Formula & Symmetry & System & Method & Result \\
\hline
bixbyite In2O3 & Ia-3 & P on O's site, charge +1, P relaxed off the site & hybrid DFT (HSE06) & distance from P to O (the nearest O among the neighbors of P and of its starting site) 1.67 Å; stretching force constant between P and O (the nearest O among the neighbors of P and of its starting site) 20.0 eV/Å²; distance from P to In (the nearest In among the neighbors of P and of its starting site) 2.33 Å; stretching force constant between P and In (the nearest In among the neighbors of P and of its starting site) 13.6 eV/Å²; distance from P to In (the 2nd to 3rd nearest In among the neighbors of P and of its starting site) 2.53 Å; stretching force constant between P and In (the 2nd to 3rd nearest In among the neighbors of P and of its starting site) 7.2 eV/Å² \\
sapphire (aluminum(III) oxide) & - & P$_{O}$ defect, relaxed off-site P, interstitial–vacancy-like configuration, defect charge +5 & DFT (r2SCAN) & distance from P to O (the 2 nearest O among the neighbors of P and of its starting site) 1.54 Å; stretching force constant between P and O (the 2 nearest O among the neighbors of P and of its starting site) 35.3 eV/Å²; distance from P to Al (the 2 nearest Al among the neighbors of P and of its starting site) 2.89 Å; stretching force constant between P and Al (the 2 nearest Al among the neighbors of P and of its starting site) 3.5 eV/Å²; distance from P to Al (the 3rd to 4th nearest Al among the neighbors of P and of its starting site) 2.91 Å; stretching force constant between P and Al (the 3rd to 4th nearest Al among the neighbors of P and of its starting site) 1.9 eV/Å² \\